Computed values

Fe₄CoPd₃B₄ (iron cobalt palladium boride) (space group Amm2, No. 38), on the lattice of Fe4CoNi3B4 | DFT (r2SCAN) | ⟨dNN⟩: 2.058 Å | mean Pd-site bond distance (CN = 15): 2.481 Å
intermetallic IrMgIn₃ (space group Pm-3m, No. 221), on the lattice of CoMgIn3 | DFT (r2SCAN) | ⟨dNN⟩: 2.663 Å | mean Ir-site bond distance (CN = 6): 2.459 Å
Rb₃Cs₃Cd₆AsP₅ (space group P31m, No. 157), -0.75% uniaxial strain along [1-100] | DFT (r2SCAN) | calculated direct band gap: 0.536 eV
Ti₃Pd₃GeSi₂ (space group Imm2, No. 44) | WC (remark: doubtful: it includes the strain energy of another functional's geometry) | formation enthalpy: -0.67 eV/atom